Simulation summary

compound, symmetry, system, method, remark, result, expt.
Cu6ZnGa, P-6m2, -, HSE06, -, calculated band-gap energy 0.00 eV, -
rhombohedral Ti2Ni3Rh3, "R-3m, no. 166", -, PET-OMat-S (machine-learned potential), -, bulk modulus B 212 GPa, -
tetragonal TaAg3, "P4/nmm, no. 129", -, HSE06, -, calculated band-gap energy 0.00 eV, -
gamma-molybdenum monocarbide, -, -, RPA@r²SCAN, -, E_form -0.18 eV per atom, "formation enthalpy = -8.4 kJ/mol (simple hexagonal, 298 K)"
tetragonal silver selenogallate, "P-4m2, no. 115", -, r2SCAN, -, single-crystal elastic constant C33 86.30 GPa; single-crystal elastic constant C44 21.81 GPa; Hill-averaged Poisson ratio 0.358; longitudinal acoustic velocity (polycrystalline average) 3.845 km s⁻¹; transverse acoustic velocity vT in polycrystalline form 1.808 km s⁻¹; Debye characteristic temperature from elastic data 207.8 K, "AgGaSe2 (chalcopyrite, I-42d): Debye temperature = 156 K"
Mg4SiGeO8, F-43m, +1.5% biaxial strain in the (001) plane, rigid-ion Morse (force field), -, strain energy 3.761 meV atom⁻¹; average in-plane stress (σxx + σyy)/2 (tensile > 0) 3.882 GPa, -
rhombohedral Y3Pd2In7, "R-3m, no. 166", -, PBEsol, -, E_form -0.49 eV per atom, -
tetragonal Zr8Mo, "I4/mmm, no. 139", -, HSE06, -, average volume per atom 22.3 Å³ per atom, -
orthorhombic C2N2Te3, "Pnma, no. 62", -, LDA, doubtful: it includes the strain energy of another functional's geometry, E_form 0.59 eV per atom, -
monoclinic Cd4HgS3Te2, "Cm, no. 8", -, SCAN+rVV10, doubtful: it includes the strain energy of another functional's geometry, E_form -0.54 eV per atom, -
tetragonal V2ReAl, "P4_2/mmc, no. 131", -, LDA, -, D(E) averaged from about 0.2 eV below to about 0.2 eV above EF 0.559 states/eV per atom, -
NbCo3Si5, I-4m2, -, PBEsol, -, D(E) averaged from about 0.2 eV below to about 0.2 eV above EF 0.325 states/eV per atom; GH 85.51 GPa; VRH-averaged elastic modulus E 223.5 GPa; single-crystal elastic constant C11 319.7 GPa; single-crystal elastic constant C12 116.7 GPa; single-crystal elastic constant C13 143.9 GPa, -
rhombohedral TiSn3S7Se, "R3m, no. 160", -, WC, -, hole effective mass (harmonic mean over directions) 0.864 m_e, -
monoclinic CaTiF5, "C2/c, no. 15", -, LDA, -, magnetic moment per atom 0.14 Bohr magnetons per atom, -
MgHg3S2Se2, R-3m, -, HSE06, -, calculated band-gap energy 0.00 eV, -
orthorhombic Rb2Pt3S4, "Fmmm, no. 69", -1% isotropic strain within the (001) plane, HSE06@PBE, -, "calculated direct gap Eg,dir 2.524 eV", -